{"compound": "SnRuHf", "space_group": "F-43m, cubic", "method": "HISS+SOC", "DOS within ~0.2 eV of E_F [states/eV per atom]": 1.113, "avg. Fermi velocity v_F [10⁵ m/s]": 3.654}
{"compound": "AgYS2", "space_group": "P3m1, trigonal", "method": "DFT (LDA)", "m_h* (harmonic average over directions) [m_e]": 0.532}
{"compound": "AuCrO2", "space_group": "P63/mmc", "method": "DFT-r2SCAN", "remark": "not the ground state; without LO-TO splitting", "ω_max(Γ) [cm⁻¹]": 684}
{"compound": "LiPt4Cd3", "space_group": "I4/mmm, tetragonal", "method": "DFT-HSE06", "remark": "without LO-TO splitting", "ω_max(Γ) [cm⁻¹]": 351}